Calculated properties

## Sn_Ru in a-Ru50Ta50, mean of the per-site values
PBEsol on r2SCAN geometries results
remark: not checked against measurements; a learned potential made the glass; only 2 sites gave a value
formation energy of the substitutional atom, bulk Sn and Ru references: 0.56 eV

## F in place of one Si atom in the top plane of the Mo/Si-terminated tetragonal MoSi2(110) surface, F shifts off the site during geometry optimization
RPBE on rescaled rev-vdW-DF2 geometries results
remark: the same calculation in rev-vdW-DF2 missed its lab check on pure metals
incorporation energy of F in place of Si (F supplied by gaseous HF minus ½ H2, displaced atom going to crystalline Si): 0.23 eV
segregation energy E_seg with respect to the same type of site at a depth of 4.5 Å (negative if this site is favoured): -3.47 eV